Computed values

Q: What does DFT-HSE06 give for Ag on Si's site in amorphous Si2N2O (remark: this method failed its lab check in oxides; a learned potential made the glass)?
A: The site-to-site spread (1σ) of the (-1/-2) transition level above the valence band maximum is 1.14 eV.